formula & system & method & remark & Arrhenius activation energy for product desorption into the gas phase at 250 °C [eV] & log10 k$_{des}$ (k$_{des}$ in s⁻¹) for the gaseous product at 250 °C \\
\hline
hydroxylated monoclinic HfO2(-111), with 2.3 terminal OH and 2.3 bridging OH per nm² & reaction C4H9S* + H* → BuSH at a full inhibitor layer of butanethiol (bound by BuSH + OH* → C4H9S* + H2O; 3.8 per nm²), 1.31 nm² cell & transition-state theory on HSE06-D3(BJ)//r²SCAN+rVV10 & r2SCAN+rVV10 missed its lab check on layers' densities and losses & 1.29 & 5.6 \\